We ran DFT-r2SCAN on O-deficient site (V_O) with added F close to the a-HfO2/a-InGaZnO4 interface (1.1 Å into the amorphous HfO2 from interface 1) (remark: one site in one model; a nearby site is lower; a lower state of another sort isn't counted; a lower structure may be missing; includes a wider rearrangement of the stack; not checked against measurements) and found that its binding energy (positive if bound) relative to interstitial F 5.5 Å into the amorphous HfO2, Fermi level at the VBM of amorphous InGaZnO4 is 1.10 eV, its energy to release F to an interstitial site 5.5 Å into amorphous HfO2, Fermi level at mid-gap of amorphous InGaZnO4 is 2.61 eV and its Eb(F) referenced to F interstitial 5.5 Å inside a-HfO2, bound > 0, EF = EC of a-InGaZnO4 is 2.97 eV.